Calculated properties

1. the aqueous cleavage of the Sc-O bond of ScF2(H2O)-OSc(OH)2(H2O) (a cluster model of Sc2O3) by F⁻, 3 further explicit waters, etchant at 1 mol/L, an alternative to the lowest path found, a path on which the metal first binds the new group: r²SCAN-D4/SMD//B3LYP-D4 (remark: this method missed its lab check; the metal has fewer neighbors than in many solids, so may react far more easily than its film; the metal may hold too few waters; ωB97M-V's barriers on metals are below measured ones; forms with a further bridge, which can be much lower, were left out) Gibbs energy barrier at 25 °C (largest rise from the reactants or any minimum reached first) 48.5 kJ/mol
2. Cu2O(100) with 5.6 bridging OH per nm² (a model of copper's native oxide), tricarbonyl(trimethylenemethane)ruthenium adsorbed on a full inhibitor layer of acetylacetone (enol) (bound by Hacac + OH* → C5H7O2* + H2O; 2.8 per nm²), 1.43 nm² cell: r²SCAN+rVV10 shortest distance from the molecule's C to an inhibitor's H 2.62 Å, height of the precursor's Ru above the undisturbed layer's top heavy atom 2.8 Å, net Bader charge of the adsorbed molecule -0.01 e
3. neutral C atom interacting with a neutral Bi atom in vacuum, lowest electronic state found, classical scattering, repulsive part of the potential, vs. center-of-mass energy: scalar-relativistic PBE0 (remark: not checked against measurements) momentum-transfer cross section (at 100 eV) 3.13 Å², momentum-transfer cross section (at 300 eV) 1.83 Å², momentum-transfer cross section (at 1000 eV) 0.900 Å², momentum-transfer cross section (at 3000 eV) 0.415 Å²
4. Lu₃Ni₆Si₂ (lutetium nickel silicide) [Im3̄m], crystal structure from r2SCAN: HSE06 + Boltzmann transport with a constant mean free path (remark: the same calculation in r2SCAN missed its lab check) apparent carrier density from the size of the mean Hall coefficient at 295 K 0.0928 ×10²² cm⁻³, Hall mobility at 295 K per nm of mean free path 6.45 cm²/(V s)
5. (La, Al) co-substituted perovskite SrTiO₃ (1 La on Sr sites and 1 Al on Ti sites per 4 formula units), lowest-energy ordering found, film strained 0% biaxially in the (110) plane, symmetry P1, pseudocubic axes chosen so that a ≤ b: PBEsol on r²SCAN+rVV10 geometries (remark: this method missed its lab check; for one orientation of the dopants; its symmetry isn't settled) optical permittivity along a 5.65, optical permittivity along b 5.76, optical permittivity along c 5.74
6. wurtzite GaN with La on 8.33% of the cation sites, (0001) film at +2% biaxial strain, one quasi-random Ga44La4N48 cell: LDA (remark: not checked against measurements) electromechanical coupling kt² 4.1 %
7. reaction SiH3N(CH3)2* → SiH2N(CH3)2* + H* on Co/Si-terminated CoSi(100) precovered with 1.3 iPr-amd per nm², 1.56 nm² cell, iPr-amd: N,N'-diisopropylacetamidinate: rev-vdW-DF2 Si-H distance in the transition state (breaking bond) 2.22 Å, magnitude of the transition state's imaginary frequency (rigid slab) 442 cm-1, net Bader charge on the adsorbate in the transition state -0.26 e, zero-point correction to the forward barrier -0.06 eV
8. the gas-phase dissociative electron attachment e⁻ + CuCl → Cu + Cl⁻: PBE0-D3(BJ)//ωB97X-D3(BJ) (remark: not checked against measurements) thermochemical threshold energy at 0 K 0.10 eV
9. Hf-Ga compound Hf₂Ga₃ [Fdd2], DFT-r2SCAN optimised structure, c0 < a0 < b0: LAK + Boltzmann transport with a constant mean free path (remark: the same calculation in r2SCAN missed its lab check) apparent carrier density from the size of the mean Hall coefficient at 295 K 1.52 ×10²² cm⁻³, Hall mobility at 295 K per nm of mean free path 2.22 cm²/(V s)
10. IGZO (InGaZnO₄) [P2/m], complex of a F-on-O substitution and a N-on-O substitution, Ga and Zn ordered in rows, charge +1, spin 1/2, on the O site with 2 Ga and 2 Zn at a mean 2.03 Å and the O site with 3 In and 1 Zn at a mean 2.12 Å, about Cs symmetry: DD-PBE0 on HSE06 geometries net spin on all the F atoms 0.01 electrons, net spin on all the Ga atoms -0.01 electrons, net spin on all the In atoms 0.00 electrons, net spin on all the N atoms 0.86 electrons, net spin on all the O atoms 0.13 electrons, net spin on all the Zn atoms 0.02 electrons
11. α-quartz silica, complex of a C-on-Si substitution and Na at an interstitial site, charge +1, C1 symmetry, local vibrational mode: the 2nd highest of 5, in a phonon gap: HSE06 at r²SCAN's lattice (remark: its lab check passed, but had no case like this) harmonic wavenumber 1024 cm-1
12. Ir self-diffusion along the coincidence interface of Ir(111) with two sheets of graphene, 13:16 interface supercell, layers twisted by 13.9°, graphene lattice strained -0.5% and -0.5%: rev-vdW-DF2 (remark: the same calculation in r2SCAN missed its lab check; an idealized interface) migration barrier of the Ir vacancy (along [-101]) 2.21 eV, migration barrier of the Ir vacancy (along [1-21]) 2.21 eV, migration barrier of the Ir self-interstitial (along [-101]) 0.79 eV, migration barrier of the Ir self-interstitial (along [1-21]) 0.79 eV